Calculated properties

At the DFT-r2SCAN level, Hf4Nb2ZnB10 (R-3m) shows a total magnetic moment per atom of 0.00 μ_B/atom. According to DFT-r2SCAN, monoclinic HfTa3N6 (P2_1/m) has a total magnetic moment per atom of 0.00 μ_B/atom.